DFT results

According to LDA, Hf3Ta2WN6 (P3m1) has a density of states within about 0.4 eV of the Fermi level of 0.324 states/eV per atom.
At the r2SCAN level, AlMnGe (Pmmn) (up-up-down-down spin configuration) shows a density of states within about 0.4 eV of the Fermi level of 0.335 states/eV per atom and a largest spin moment on one atom of 2.974 μB. Experiment gives AlMnGe (Cu2Sb type, P4/nmm) an ordered moment of 1.7 μB (for Mn, M(I) site).
At the r²SCAN-L level, CoCu$_2$S$_3$ (Pmmn) (+1% uniaxial strain parallel to [001]) shows a density of states within about 0.4 eV of the Fermi level of 0.666 states/eV per atom.
According to HISS, AlPdLu (Pnma) (uniaxially strained by +3% along [001], zero transverse strain) has a density of states within about 0.4 eV of the Fermi level of 0.331 states/eV per atom, an energy relative to the unstrained cell of 7.105 meV/atom and a uniaxial stress, positive in tension of 3.860 GPa.
At the GAM level, TiNbNi2Cu (Ama2) shows a density of states within about 0.4 eV of the Fermi level of 1.006 states/eV per atom.
According to optPBE-vdW, Al$_5$MoTi$_6$ (Cmmm) has a density of states within about 0.4 eV of the Fermi level of 0.949 states/eV per atom.
At the r2SCAN level, CoVSi (Pnma) (sheared by +5.4% between the [100] and [010] axes) shows a density of states within about 0.4 eV of the Fermi level of 0.631 states/eV per atom, an energy relative to the unstrained cell of 18.32 meV/atom and a shear stress of 9.184 GPa.
According to PBEsol, Hf2Ti2Cr3N7 (R3m) (at 3 GPa) has a density of states within about 0.4 eV of the Fermi level of 0.330 states/eV per atom, a spin polarisation near the Fermi level of -20.38 % and a largest spin moment on one atom of 2.147 μB.
According to PBEsol, In$_3$AlMo$_2$Sc (Fmm2) has a density of states within about 0.4 eV of the Fermi level of 0.565 states/eV per atom.
According to LAK, L10 VPt (fixed PtMn cell) (remark: doubtful: it relaxed to a cell whose proportions differ from the given one's by over 8%) has a density of states within about 0.4 eV of the Fermi level of 1.345 states/eV per atom.
According to LDA (VWN), AuCu3-type Al$_3$Pu has a density of states within about 0.4 eV of the Fermi level of 1.101 states/eV per atom and a largest spin moment on one atom of 4.859 μB.
According to PBEsol, Lu$_2$NiS$_4$ (Fd$\bar{3}$m) (remark: not the ground state) has a density of states within about 0.4 eV of the Fermi level of 0.612 states/eV per atom, a spin polarisation near the Fermi level of -63.16 % and a largest spin moment on one atom of 1.123 μB.
At the OFR2 level, AlIn$_7$As$_8$ (Pmm2) (fixed In$_7$AlSb$_8$ cell) (remark: doubtful: a control may not isolate what it is meant to, or may not be quite as described) shows a density of states within about 0.4 eV of the Fermi level of 0.415 states/eV per atom.
At the HSE06+D3(BJ) level, Pt$_4$ZrSe$_8$Te$_2$ (P3m1) shows a density of states within about 0.4 eV of the Fermi level of 0.205 states/eV per atom.
At the HSE06 level, Sn$_3$WSe$_8$ (P3m1) (remark: doubtful: the average over energy may be far from the value at the Fermi level itself, and can even change the other way) shows a density of states within about 0.4 eV of the Fermi level of 0.130 states/eV per atom.
According to HISS, Mo$_4$Zr$_4$SiGe$_3$ (Pm) has a density of states within about 0.4 eV of the Fermi level of 0.311 states/eV per atom.